bond scission of adsorbed RuO(OH) that gives RuO2* and H* on ruthenium (10-15) by harmonic transition-state theory on rev-vdW-DF2 (remark: this method missed its lab check on barriers) -> log10 of the forward rate constant in s⁻¹ (200 °C) 6.7, log10 of the forward rate constant in s⁻¹ (300 °C) 7.8, log10 of the forward rate constant in s⁻¹ (400 °C) 8.6, log10 of the backward rate constant in s⁻¹ (300 °C, per site at unit coverages) 4.4
bond scission step c-[C(CC)CCH(O)CCHCH]* → c-[CCCH(O)CCHCH]* + C2* on Mo(111) by harmonic transition-state theory on optB88-vdW//rev-vdW-DF2 (remark: the same calculation in rev-vdW-DF2 missed its lab check on barriers; the saddle has no imaginary mode on a rigid slab; the barrier may be too low, as DFT didn't follow the whole path) -> log10 of the forward rate constant in s⁻¹ (200 °C) 3.6, log10 of the forward rate constant in s⁻¹ (300 °C) 5.3, log10 of the forward rate constant in s⁻¹ (400 °C) 6.4, log10 of the backward rate constant in s⁻¹ (300 °C, per site at unit coverages) 4.9
reaction Co(iPr-amd)* → Co(CH3CH(CH3)NC(CH2)NCH(CH3)CH3)* + H* on Si-terminated CoSi2(111), iPr-amd: N,N'-diisopropylacetamidinate by harmonic transition-state theory on r²SCAN+rVV10//rev-vdW-DF2 (remark: the same calculation in rev-vdW-DF2 missed its lab check on barriers) -> log10 of the forward rate constant in s⁻¹ (200 °C) -1.1, log10 of the forward rate constant in s⁻¹ (300 °C) 1.3, log10 of the forward rate constant in s⁻¹ (400 °C) 3.1, log10 of the backward rate constant in s⁻¹ (300 °C, per site at unit coverages) 3.4
the reaction SiClF2* → SiF2* + Cl* on Ni/Si-terminated NiSi(010) (axes b < a < c) by harmonic transition-state theory on rev-vdW-DF2 (remark: this method missed its lab check on barriers) -> log10 of the forward rate constant in s⁻¹ (200 °C) 11.7, log10 of the forward rate constant in s⁻¹ (300 °C) 11.9, log10 of the forward rate constant in s⁻¹ (400 °C) 12.0, log10 of the backward rate constant in s⁻¹ (300 °C, per site at unit coverages) 8.1
elementary step MoH* + H* → Mo* + H2* on Mo3Si(110) with Si termination by harmonic transition-state theory on RPBE//rev-vdW-DF2 (remark: the saddle is only one stage's, and another may be higher; DFT didn't follow the whole path) -> log10 of the forward rate constant in s⁻¹ (200 °C, per site at unit coverages) 6.2, log10 of the forward rate constant in s⁻¹ (300 °C, per site at unit coverages) 7.5, log10 of the forward rate constant in s⁻¹ (400 °C, per site at unit coverages) 8.4, log10 of the backward rate constant in s⁻¹ (300 °C, per site at unit coverages) 7.6
bond scission of adsorbed Ir(CH2CHCH2) that gives Ir(CH2CHCH)* and H* on iridium (211) by harmonic transition-state theory on rev-vdW-DF2 (remark: this method missed its lab check on barriers) -> log10 of the forward rate constant in s⁻¹ (200 °C) 9.0, log10 of the forward rate constant in s⁻¹ (300 °C) 9.7, log10 of the forward rate constant in s⁻¹ (400 °C) 10.2, log10 of the backward rate constant in s⁻¹ (300 °C, per site at unit coverages) 5.8
reaction Ti(N(CH3)2)3(Cp)* → Ti(CH3NCH2)(N(CH3)2)2(Cp)* + H* on Si-terminated TiSi(210) (axes b < c < a) by harmonic transition-state theory on rev-vdW-DF2 (remark: this method missed its lab check on barriers) -> log10 of the forward rate constant in s⁻¹ (200 °C) 5.1, log10 of the forward rate constant in s⁻¹ (300 °C) 6.4, log10 of the forward rate constant in s⁻¹ (400 °C) 7.3, log10 of the backward rate constant in s⁻¹ (300 °C, per site at unit coverages) 8.8, log10 of the reaction probability per collision from the gas (300 °C) -3.1
the reaction Al(CH2CHCH2)Cl2* → AlCl2* + CH2CHCH2* on Al/Ni-terminated NiAl(110) by harmonic transition-state theory on optB88-vdW//rev-vdW-DF2 (remark: the same calculation in rev-vdW-DF2 missed its lab check on barriers) -> log10 of the forward rate constant in s⁻¹ (200 °C) 7.8, log10 of the forward rate constant in s⁻¹ (300 °C) 8.6, log10 of the forward rate constant in s⁻¹ (400 °C) 9.1, log10 of the backward rate constant in s⁻¹ (300 °C, per site at unit coverages) 10.5, log10 of the reaction probability per collision from the gas (300 °C) 0.0